Computed values

Lu$_6$Pd$_{16}$In$_7$ (Fm$\bar{3}$m), (111) surface | r2SCAN meta-GGA | surface formation energy 1.2 J/m2
Na8Th3ZrTe12 (C2), (10-1) surface | r2SCAN meta-GGA | surface formation energy 0.6 J/m2
Mo9Zn7Al20 (C2/m), (10-1) surface | r2SCAN meta-GGA | surface formation energy 1.8 J/m2
BeMo$_2$N$_4$ (P6$_3$/mmc), (11$\bar{2}$2) surface | r2SCAN meta-GGA | surface formation energy 0.5 J/m2
Ca$_3$TeSe$_2$ (Pmmn), (102) surface | r2SCAN+rVV10 | surface formation energy 0.6 J/m2
Mg$_2$TiO$_3$ (R3m), (10$\bar{1}$7) surface | r2SCAN meta-GGA (remark: may be polar) | surface formation energy 1.5 J/m2
Ca$_{13}$Bi$_3$Se$_4$I$_9$ (R3), (02$\bar{2}$1) surface | r2SCAN meta-GGA | surface formation energy 0.3 J/m2
PaVO$_5$ (Pba2), (100) surface | r2SCAN meta-GGA | surface formation energy 0.8 J/m2